MgCd5HfO8 (Immm) by HLE16 -> theoretical energy gap 1.90 eV
Nb2Mo3 (C2/m) by mBEEF -> DOS within ~0.2 eV of E_F 0.544 states/eV per atom